Computed values

pseudomorphic Al₀.₂₅Ga₀.₇₅As/GaAs(001) heterostructure, interface number 2 | TASK (remark: the alloy is an ordered stand-in; not checked against measurements) | conduction band offset (CBM of Al0.25Ga0.75As less that of GaAs): 0.20 eV
amorphous In-Ga-Zn oxide (In:Ga:Zn = 1:3:6), Ga atom (with a share of the trapped electrons; neighbours O at 1.90, 1.92 and 1.92 Å; nearest metal Zn at 2.45 Å; 1.6 Å from the defect) at an O vacancy (charge 0; the missing O was bonded to 1 Ga and 2 Zn; nearest metals Zn at 1.6 Å, Ga at 1.6 Å, Zn at 2.2 Å, Zn at 2.6 Å and Ga at 3.3 Å) | HSE06 ΔSCF on r2SCAN geometries (remark: not checked against measurements; a learned potential made the glass) | XPS chemical shift ΔEb of the Ga 2p level relative to its mean in the defect-free film: -0.51 eV
amorphous In-Ga-Zn oxide (In:Ga:Zn = 1:3:2), O atom (neighbours Zn at 1.93 Å (which has 4 O), Zn at 1.98 Å (4 O), Zn at 1.99 Å (4 O), Zn at 2.00 Å (4 O)), defect-free, quenched sample 7 | LAK ΔSCF on r2SCAN geometries (remark: not checked against measurements; a learned potential made the glass) | XPS chemical shift ΔEb of the O 1s level relative to its mean in the defect-free film: -0.50 eV
α-cristobalite SiO₂(101) surface with 4.9 single silanol groups per nm², band of the wag of CH2 bonded to C and N (mixed with the umbrella of CH3 bonded to C; 3 modes per cell) at the reacting site after the step O-H* + Hf(NEtMe)4 → O-Hf(NEtMe)3* + HNEtMe, simulation cell of 1.6 nm² | r2SCAN+rVV10 (remark: the product may have lower forms) | portion of the band attributable to the stated motion: 51 %